Computed values

Cd2HgSeTe2 (P3m1), (11-20) surface, 9.0 Å film | DFT (PBEsol) | ionization potential: 5.25 eV
monoclinic Ir$_{2}$B$_{3}$ (C2/m) | optB88-vdW | density of states within about 0.2 eV of the Fermi level: 0.311 states/eV per atom
(010)-oriented orthorhombic RuMnP$_{2}$ surface (Pmc2$_{1}$), 18.3 Å film | r2SCAN+rVV10 (remark: doubtful: it includes the strain energy of another functional's geometry) | surface energy: 2.69 J/m²
(11-20)-oriented rhombohedral Ge$_{3}$Si surface (R3m), 6.0 Å film, hydrogen-capped | DFT (PBE) | distance between the film's outermost nuclei other than H: 3.985 Å | shortest distance between two atoms other than H: 2.408 Å